Simulation summary

[PET-OMat-S (machine-learned potential)] tetragonal AuInMn (I4mm): B0 = 73 GPa